Computed values

| crystal | space group | case | method | result |
|---|---|---|---|---|
| CoV | Pm-3m | +3% [111] uniaxial strain | v2-sregTM | DOS near EF (about ±0.2 eV) 0.672 states/eV per atom; avg. Fermi velocity vF 2.974 10⁵ m/s; DOS spin polarization near EF 64.88 %; largest single-site spin moment (m_max) 1.343 Bohr magnetons |
| Sc4CoGa3 | Pmm2 | - | r²SCAN | DOS near EF (about ±0.2 eV) 0.698 states/eV per atom |
| BaLuCuAlO5 | P4mm | on the lattice of BaLuCuFeO5 | rSCAN | DOS near EF (about ±0.2 eV) 0.086 states/eV per atom |
| Cu3SbTe4 | I-42m | - | GGA-PBEsol | DOS near EF (about ±0.2 eV) 0.367 states/eV per atom |